Simulation summary

InGaB2N4 (R3m) by PET-MAD-S 1.6 (machine-learned potential) (remark: without LO-TO splitting) -> highest Γ-point phonon frequency 1200 cm-1
intermetallic BaMgCu (P4/nmm) by r2SCAN -> volume per atom 30.4 Å³ per atom
AlGaPSb (Pmm2) by MS0 -> electron effective mass m* 0.17 m_e
Na2RbOCl (P4/mbm) by RS-DDH -> median optical transition energy 11.45 eV
KCsO (potassium cesium oxide) (P4/nmm) by SevenNet-l3i5 (machine-learned potential) -> formation energy per atom -0.86 eV/atom
ordered Sn0.125Si0.875 (Cm) by GFN1-xTB (tight binding) -> volume per atom 22.9 Å³ per atom
cubic perovskite WSrO3 by HSE06 -> volume per atom 12.5 Å³ per atom
Na2HOCl (P2_1/m) by HSE06+BSE -> lowest direct exciton binding energy 1.169 eV, spectral position of the lowest-energy bright exciton 4.478 eV, index of refraction n at a wavelength of 589 nm accounting for electron-hole attraction 1.717
intermetallic Ti2TaMo3 (P4mm) by LDA -> formation energy per atom -0.13 eV/atom
SrMnIrAs2 (F222) by PBEsol+DMFT -> maximum dynamically screened moment of a d shell in the paramagnetic state 2.402 μB, largest instantaneous d-electron local moment 2.893 μB
Ti3MoIr2 (Cmmm), +0.5% biaxial strain in the (001) plane by PBEsol -> volume per atom 14.7 Å³ per atom
intermetallic Zr2AuGa (P4/mmm) by r2SCAN -> volume per atom 19.0 Å³ per atom
FeRuRhGe (iron ruthenium rhodium germanide) (F-43m) by HISS (remark: without LO-TO splitting) -> highest Γ-point phonon frequency 249 cm-1
GeC (R-3m), under biaxial strain of +1.5% in the (10-10) plane by r2SCAN -> lattice strain Δd/d0 of the (10-10) planes -0.370 %
ordered Ta0.25Nb0.75Ru (Imm2) by PBEsol -> K0 258 GPa
B11 AgTi, +2.4% strain along the [110] axis, no transverse cell relaxation by EAM (force field) (remark: without LO-TO splitting) -> highest Γ-point phonon frequency 250 cm-1
HfSn3S3Se5 (P3m1) by r2SCAN+rVV10 (remark: without LO-TO splitting) -> highest Γ-point phonon frequency 328 cm-1
AlGa4N4As (I-4m2), P = 10 GPa by r2SCAN -> relative volume variation -5.508 %
ZnMoN2 (P63/mmc), -0.5% biaxial strain in the (0001) plane by PBEsol -> volume per atom 9.6 Å³ per atom
Zn2Mg2STe3 (Pmm2) by PBEsol -> K0 47 GPa
FrCs3I4 (Cmmm) by r2SCAN -> formation energy per atom -1.88 eV/atom
intermetallic AgGa2Al5 (Fmmm) by PBEsol -> DOS near EF (about ±0.2 eV) 0.329 states/eV per atom
intermetallic Y2Fe2Ga (Immm), at the lattice parameters of Y2Ru2Ga by HSE06 -> net magnetization 0.93 μ_B/atom
Cd3HgS2Te2 (P3m1), +2% uniaxial strain along [0001], other dimensions held by HSEsol -> calculated E_gap 0.36 eV